- Mo(110)/wz-Al₀.₆₇Sc₀.₃₃N(0001)/Mo(110) heterostructure under short-circuit conditions, 8 cation planes thick, ordered alloy with zigzag chains of the rarer cation, bcc Mo strained to fit the film, abrupt single-domain model, polarized from bottom to top, with one N moved from the film's outermost layer into the electrode at the top interface, one per 83 Å², neutral cell: PBEsol with a finer k-mesh on r2SCAN+rVV10 geometries (remark: not checked against measurements) energy cost of moving the N atom from the film into the electrode 1.51 eV
- a shorted capacitor of wurtzite Al0.67Sc0.33N (0001) between Ir-ended IrAl(001) electrodes, 8 cation planes thick, ordered alloy with zigzag chains of the rarer cation, CsCl-type IrAl strained to fit the film, abrupt single-domain model, polarized from bottom to top, with one N moved from the film's outermost layer into the electrode at the top interface, one per 83 Å², neutral cell: PBEsol with a finer k-mesh on r2SCAN+rVV10 geometries (remark: not checked against measurements; the electrode is strained by up to 5.7%) energy cost of moving the N atom from the film into the electrode 3.61 eV